Compound & Symmetry & Case & Functional & Remark & ⁶³Cu anisotropic HFCC T with A∥ = A_iso + 2T [MHz] \\
\hline
anatase TiO2 & I41/amd & Cu on Ti's site, charge 0, spin 3/2, about C2v symmetry, nucleus: Cu with 6 O at 1.96 to 2.02 Å, part of the defect and with the most spin & DD-PBE0 on HSE06 geometries & transition-metal guests' couplings missed their lab check; a lower, rearranged state exists; the orbital term is left out, and may be large & -1.50 \\